- Si vacancy near the SiO2/4H-SiC(11-20) interface, 3.8 Å into the 4H-SiC from interface 1, at a site bonded to 4 C, Fermi level at the VBM of 4H-SiC, against Si: HSE06 (remark: one site in one model; not checked against measurements) formation energy for a defect charge of -1 9.41 eV, formation energy for a defect charge of -2 11.81 eV, formation energy for a defect charge of -3 14.70 eV, formation energy for a defect charge of -4 18.11 eV
- otherwise H-terminated Si(111), band of the antisymmetric Si-H stretch of SiH3 bonded to Si (4 modes per cell) at the reacting site after the step Si2H6(g) → SiH3* + SiH3* (at two neighbouring top atoms (bare Si and bare Si)), 1.2 nm² cell: rev-vdW-DF2 (remark: not checked against measurements; the product may have lower forms) infrared intensity per cell for polarization perpendicular to the surface 1.3 km/mol
- wurtzite AlN (P63mc), Hf on Al's site next to Sc on Al's site, charge -1, spin 1, about Cs symmetry, nucleus: N with 3 Al at 1.86 to 1.87 Å, 1 Sc at 2.13 Å and 1 Hf at 2.79 Å, 2.79 Å from the atom with the most spin: HSE06 ¹⁴N Fermi contact hyperfine constant 1.48 MHz, nitrogen-14 anisotropic hyperfine parameter (A∥ − a)/2 -0.62 MHz, quadrupolar coupling constant C_Q for nitrogen-14 -1.18 MHz, EFG asymmetry parameter η 0.84, ∫(ρ↑ − ρ↓) dV over the atom's Voronoi cell 0.073 electrons, integrated s spin density inside the atomic PAW sphere 0.001 electrons
- zinc-blende GaSb (F-43m, No. 216), Ga vacancy (V_Ga), net spin 2 μB at charge -1 and 1 μB at charge -2: DD-r²SCAN (remark: the spin is unsure; depends on the cell's size) mass-weighted structural difference ΔQ = (Σ m_i ΔR_i²)^½ between charge states -1 and -2 2.23 amu^½ Å, largest single-atom relaxation between charge states -1 and -2 0.08 angstrom
- amorphous SiO2 surface bearing 1.4 free OH groups per square nanometer, etch step (*O)2SiF2 + Cl2(g) → (*O)SiClF2 + *OCl (Cl2 breaking the Si-O back bond; once the site has reacted with 1 HF), at the Si that starts bonded to F at 1.58, F at 1.58, O at 1.59 and O at 1.61 Å, whose 1.61 Å bond breaks, 1.45 nm² cell: HSE06-D3(BJ)//r²SCAN+rVV10 (remark: one patch of a glass that a learned potential made; one site of one small amorphous model; the surface is metastable, as it has a lower form) calculated band gap of the thin slab before the reaction step, including surface states 7.12 eV, E_HOMO − E_vac of the slab before reaction -9.14 eV, lowest unoccupied level of the slab relative to the vacuum level before reaction -2.01 eV
- an O vacancy near the interface of SiO2 on Si(001), 0.1 Å into the Si from interface 1, total charge +1, reaction: Si-H-Si → Si-Si + H on a nearby anion: r2SCAN (remark: one path at one site in one model; the products have a lower arrangement; not checked against measurements) reaction energy ΔE_r (E_FS − E_IS) 0.76 eV
- HCO adsorbed on the Ir(111) surface precovered with 2.9 × 10^14 PF3/cm², 1.03 nm² cell: r²SCAN+rVV10//rev-vdW-DF2 (remark: the same calculation in rev-vdW-DF2 missed its lab check on clean surfaces) formation energy (gas-phase references: CH4, H2O, H2) 1.22 eV, adsorption energy relative to that on the clean surface (positive = destabilized) 0.03 eV
- Ga dangling bond (backed by two As and one O) with added F near the interface of Al2O3 on Ga-terminated GaAs(001), 0.5 Å into the GaAs from interface 2, the lower cation-terminated (001) face of GaAs against Al2O3: HISS (remark: one site in one model; the site was built around H, so may be tight; a lower structure may be missing; not checked against measurements) detachment energy of fluorine as a free atom, with the charge state staying at 0 5.61 eV, F binding energy E_b (free-atom reference, E_F at the GaAs VBM, positive = bound) 4.56 eV, binding energy relative to an isolated F atom with the Fermi level at midgap of GaAs (positive = bound) 5.37 eV, F binding energy relative to the gas-phase atom (positive when bound, electron chemical potential at the GaAs CBM) 5.33 eV
- tetragonal (P42/nmc) HfO2 with Al on 6.25% of the cation sites and W on 3.12% of the cation sites, stress-free, one quasi-random Hf29Al2WO64 cell: LDA (remark: the same calculation in r2SCAN+rVV10 missed its lab check; the tetragonal cell is distorted, and is tetragonal only on average) average clamped static dielectric constant 29.3, lowest principal low-frequency permittivity at constant strain, electronic plus ionic 17.6, intermediate principal static dielectric constant at constant strain 32.5, maximum principal static dielectric constant, strain-clamped 37.9
- amorphous In-Ga-Zn oxide (In:Ga:Zn = 5:1:6), O atom (bonded to 1 In and 3 Zn; 2.91 Å from the defect) at an O vacancy with one H 2.7 Å away (charge -1; as H on metal; the missing O was bonded to 1 In and 3 Zn; the metals nearest to the vacant site are Zn at 1.6 Å, Zn at 1.8 Å, In at 2.0 Å, Zn at 2.2 Å and Zn at 3.1 Å): r2SCAN (remark: not checked against measurements; a learned potential made the glass; it may ionize in a larger cell; metals trap two of the electrons, and in HSE06 such forms are almost never as stable as charge +1; without the cell's charged background, about 0.2 eV higher per unit of positive charge; with the core hole its sign may differ) initial-state O 1s binding energy relative to the average for oxygen in the defect-free film 0.49 eV, initial-state chemical shift of the O 1s XPS binding energy from the same atom's defect-free value 0.18 eV
- InAlP2 (P-4m2), Mn on Al's site: r²SCAN with HSE06 band edges (remark: such peaks were too low in GaN; this method missed its lab check on levels) PL peak position for radiative electron capture by the 0 charge state 1.39 eV
- gas-phase adduct of CuI with H2O preceding oxidative addition to form CuH(OH)I, singlet: ωB97X-D3(BJ) O-H bond length (bond that breaks during the reaction) 0.97 angstrom, Mayer bond order for the oxygen–hydrogen bond that undergoes cleavage in the reaction 0.96, r(Cu–O) for the bond made in the reaction 1.99 angstrom, Mayer bond order of the new Cu–O bond made by the reaction 0.36, r(Cu–H) for the bond made in the reaction 2.56 angstrom, Mayer bond order of the new Cu–H bond made by the reaction 0.00
- clean (110) surface of tantalum, surface Ta atom (bonded to 2 H and 10 Ta, and to Si of the adsorbate; 0.2 Å above the adsorbate-free surface's top heavy atom) beside the adsorbed product of the step SiH4 → SiH3* + H*, coverage 0.81 per nm²: PBEsol ΔSCF on r²SCAN+rVV10 geometries (remark: its lab check passed, but had no case like this; the product may have lower forms) Ta 4f7/2 binding energy (referenced to the Fermi level, calibrated to one measured line) 22.10 eV, ΔE_B(Ta 4f7/2) relative to the substrate line 0.54 eV
- cyclo[CH2CHCHCHCHCHCHCH]* + * → cyclo[CHCHCHCHCHCHCHCH]* + H* on Al/Cu-terminated CuAl(001) of the η2 phase, Miller indices referred to axes with b < c < a: harmonic transition-state theory on RPBE//rev-vdW-DF2 log10(k_f/s⁻¹) at 200 °C 6.2, log10(k_f/s⁻¹) at 300 °C 7.6, log10(k_f/s⁻¹) at 400 °C 8.5, log10 of the backward rate constant in site⁻¹ s⁻¹ at 300 °C and unit coverages 4.6
- amorphous oxide with a metal composition of In:Ga:Zn = 1:1:4, Zn atom (bonded to 4 O; 2.97 Å from the defect) at an O vacancy holding two H (charge 0; as two H on metals; the missing O was bonded to 2 In and 2 Zn; nearest metals In at 2.0 Å, Zn at 2.1 Å, Zn at 2.2 Å, In at 2.9 Å and Ga at 3.1 Å): r2SCAN (remark: not checked against measurements; a learned potential made the glass; with the core hole its sign may differ) initial-state Zn 1s binding energy relative to the average for zinc in the defect-free film -0.02 eV, initial-state chemical shift of the Zn 1s XPS binding energy from the same atom's defect-free value 0.05 eV
- otherwise pristine AlAs(110) surface, reaction AsH3(g) + Cl* → AsH2* + HCl(g) (exchange with a surface group; the molecule's H atom bonds to the surface group's Cl atom, and the rest of the molecule stays on the surface) at a surface Al atom, a neighbouring As bears H, 1.36 nm² cell: HSE06-D3(BJ)//r²SCAN+rVV10 (remark: its k-points omit Γ, so the gap may be too wide) calculated thin-slab band gap including surface states before the reaction 2.27 eV, E_HOMO − E_vac of the slab before the reaction step -6.17 eV, slab LUMO energy relative to vacuum before the reaction step -3.89 eV, calculated band gap of the thin slab after the reaction step (surface states included, any gas-phase product removed) 2.08 eV, vacuum-referenced highest occupied level of the reacted slab once any volatile product has desorbed -5.94 eV, slab LUMO energy relative to vacuum after the reaction step (any gaseous product removed) -3.86 eV